Computed values

| formula | symmetry | case | method | remark | surface energy [J/m²] |
|---|---|---|---|---|---|
| Ta2VRe2 | Cmcm | (100) surface | r2SCAN | - | 3.30 |
| Th3SnO8(141) surface | Pca2_1 | - | r2SCAN | - | 1.06 |
| ReTcB4(102) surface | Pmma | - | r2SCAN | - | 3.71 |
| PdCu3Al8(221) surface | Pm-3m | - | r2SCAN | - | 1.48 |
| AgCl2 | I41/amd | (112) surface | r2SCAN+rVV10 | - | 0.29 |
| Zn(OH)2·H2O(11-20) surface | P31c | - | r2SCAN | - | 0.33 |
| Li2Rh3Si5(121) surface | Ibam | - | r2SCAN | - | 1.19 |
| ScNbB4(10-12) surface | P6/mmm | - | r2SCAN | - | 2.86 |
| Cu7S3Cl4(11-20) surface | R3 | - | r2SCAN | - | 0.26 |
| CuCo3O6(111) surface | C2/m | - | r2SCAN | - | 0.98 |
| ordered BeSe0.5S0.5(112) surface | P-4m2 | - | r2SCAN | - | 0.60 |
| KMg2BiSe | P21/c | (100) surface | r2SCAN+rVV10 | - | 0.47 |
| Ni2Mn2Cr2O9(10-14) surface | P-3c1 | - | r2SCAN+U | - | 1.63 |
| Mn2OsN(0001) surface | P-6m2 | non-spin-polarized | r2SCAN | - | 2.69 |
| KSbP2S6(10-1) surface | P2_1 | - | r2SCAN+rVV10 | - | 0.20 |
| HgTaSe2(0001) surface | P-6m2 | - | r2SCAN+rVV10 | - | 0.19 |
| Cu2CdSiTeSe3(111) surface | Cm | - | r2SCAN | - | 0.39 |
| Ta3Nb3V2Ir8Ge8(111) surface | P-4 | - | r2SCAN | may be polar | 2.39 |
| Ni3Be2Si2(0001) surface | R3m | non-spin-polarized | r2SCAN | - | 1.75 |
| Sc3As2Te(01-12) surface | P-3m1 | - | PBEsol | - | 0.69 |
| Lu2ZrN3(10-12) surface | P-3m1 | - | r2SCAN | - | 1.44 |
| Cd2ZnTe3 | P42/mmc | (101) surface | r2SCAN+rVV10 | - | 0.20 |
| LiCu2VS4(001) surface | P-42m | - | r2SCAN | - | 0.24 |
| SiC2(001) surface | P4_32_12 | - | r2SCAN | may be polar | 1.42 |
| monoclinic TiO(010) surface | - | - | r2SCAN | - | 1.37 |
| HfTi5GaBiH2 | P4/mmm | (100) surface | PBEsol | - | 1.58 |
| HfMo2 | Fd-3m | (211) surface | r2SCAN | - | 2.96 |
| Sc2BiTe | Pbcm | (010) surface | r2SCAN+rVV10 | - | 0.92 |
| Li2YScSe2S2(0001) surface | R-3m | - | r2SCAN | may be polar | 1.11 |
| ordered Hg0.5Cd0.5Te(111) surface | P2_13 | - | r2SCAN | - | 0.18 |
| Ba2ZnTaO6(311) surface | Fm-3m | - | r2SCAN+rVV10 | - | 1.03 |
| alpha-AlF3(01-12) surface | - | - | r2SCAN | may be polar | 2.73 |